DFT results

With DFT (PBEsol), we obtain for Al/V co-doped tetragonal Hf₀.₅Zr₀.₅O₂ (P42/nmc) with 9.38% Al and 9.38% V on the cation sites (0 GPa, Hf₁₃Zr₁₃Al₃V₃O₆₄ quasirandom supercell, single configuration) (remark: not checked against measurements; the tetragonal cell is distorted, and is tetragonal only on average) a mean optical dielectric constant of 5.41.
Calculations on polar orthorhombic (Pca21) HfO2 with Sc on 6.25% of the cation sites and Mo on 3.12% of the cation sites (stress-free, one quasi-random Hf29Sc2MoO64 cell) with HSE06 hybrid DFT (remark: not checked against measurements) yield a mean optical dielectric constant of 4.50.
With HSE06 hybrid DFT, we obtain for Y/W co-doped tetragonal HfO₂ (P42/nmc) with 12.5% Y and 6.25% W on the cation sites (0 GPa, Hf₂₆Y₄W₂O₆₄ quasirandom supercell, single configuration) (remark: not checked against measurements; the tetragonal cell is distorted, and is tetragonal only on average) a mean optical dielectric constant of 4.44.
Calculations on Sn-doped tetragonal ZrO₂ (P42/nmc) with 6.25% of the cation sites substituted (in-plane lattice fixed to the polar phase's (001) plane at -2% biaxial strain, most stable orientation of this phase, one Zr₃₀Sn₂O₆₄ special quasirandom structure) with r²SCAN+rVV10 (remark: not checked against measurements) yield a mean optical dielectric constant of 5.05.
Calculations on Pca2₁ HfO₂ with Ba on 3.12% and Mo on 3.12% of the cation sites (0 GPa, Hf₃₀BaMoO₆₄ quasirandom supercell, single configuration) with DFT (PBEsol) (remark: not checked against measurements) yield a mean optical dielectric constant of 5.30.
With r²SCAN+rVV10, we obtain for tetragonal (P42/nmc) HfO2 with Ce on 12.5% of the cation sites (clamped to the polar phase's (001) plane at -2% biaxial strain, in its own lowest orientation, one quasi-random Hf28Ce4O64 cell) (remark: not checked against measurements; the tetragonal cell is distorted, and is tetragonal only on average; the cell is held, and may deform if free) a mean optical dielectric constant of 5.01.
Calculations on La/P co-doped tetragonal Hf₀.₅Zr₀.₅O₂ (P42/nmc) with 9.38% La and 9.38% P on the cation sites (0 GPa, Hf₁₃Zr₁₃La₃P₃O₆₄ quasirandom supercell, single configuration) with DFT (PBEsol) (remark: not checked against measurements; the tetragonal cell is distorted, and is tetragonal only on average) yield a mean optical dielectric constant of 5.05.
With r²SCAN+rVV10, we obtain for La/V co-doped tetragonal ZrO₂ (P42/nmc) with 9.38% La and 9.38% V on the cation sites (0 GPa, Zr₂₆La₃V₃O₆₄ quasirandom supercell, single configuration) (remark: not checked against measurements; the tetragonal cell is distorted, and is tetragonal only on average) a mean optical dielectric constant of 5.17.
With HSE06 hybrid DFT, we obtain for barium and tungsten co-doped Hf₀.₅Zr₀.₅O₂, monoclinic P21/c polymorph, 3.12% and 3.12% of cation sites respectively (0 GPa, Hf₁₅Zr₁₅BaWO₆₄ quasirandom supercell, single configuration) (remark: not checked against measurements) a mean optical dielectric constant of 4.44.
With DFT-LDA, we obtain for Sc,H-codoped t-ZrO₂ (P42/nmc) with 3.12% Sc on the cation sublattice and 1.56% H on the anion sublattice (0 GPa, Zr₃₁ScO₆₃H quasirandom supercell, single configuration) (remark: not checked against measurements) a mean optical dielectric constant of 5.61.
Calculations on monoclinic (P21/c) ZrO2 with Ge on 6.25% of the cation sites and Sn on 6.25% of the cation sites (stress-free, one quasi-random Zr28Ge2Sn2O64 cell) with DFT (PBEsol) (remark: not checked against measurements) yield a mean optical dielectric constant of 5.24.
Calculations on polar o-Hf₀.₅Zr₀.₅O₂ with 6.25% of the cations replaced by Tm and 1.56% of the O sites left vacant as compensation (0 GPa, Hf₁₅Zr₁₅Tm₂O₆₃ quasirandom supercell, single configuration) with r2SCAN meta-GGA (remark: not checked against measurements) yield a mean optical dielectric constant of 4.80.
With r2SCAN meta-GGA, we obtain for tetragonal (P42/nmc) Hf0.5Zr0.5O2 with La on 12.5% of the cation sites, Ti on 6.25% of the cation sites and compensating vacancies on 3.12% of the O sites (stress-free, one quasi-random Hf13Zr13La4Ti2O62 cell) (remark: not checked against measurements; the tetragonal cell is distorted, and is tetragonal only on average) a mean optical dielectric constant of 4.87.
With DFT-LDA, we obtain for Sc/W co-doped tetragonal Hf₀.₅Zr₀.₅O₂ (P42/nmc) with 12.5% Sc and 6.25% W on the cation sites (0 GPa, Hf₁₃Zr₁₃Sc₄W₂O₆₄ quasirandom supercell, single configuration) (remark: not checked against measurements; the tetragonal cell is distorted, and is tetragonal only on average) a mean optical dielectric constant of 5.47.
With r²SCAN+rVV10, we obtain for La/P co-doped tetragonal Hf₀.₅Zr₀.₅O₂ (P42/nmc) with 3.12% La and 3.12% P on the cation sites (0 GPa, Hf₁₅Zr₁₅LaPO₆₄ quasirandom supercell, single configuration) (remark: not checked against measurements; the tetragonal cell is distorted, and is tetragonal only on average) a mean optical dielectric constant of 4.84.
Calculations on polar orthorhombic (Pca21) ZrO2 with La on 12.5% of the cation sites and W on 6.25% of the cation sites (stress-free, one quasi-random Zr26La4W2O64 cell) with DFT (PBEsol) (remark: not checked against measurements) yield a mean optical dielectric constant of 5.54.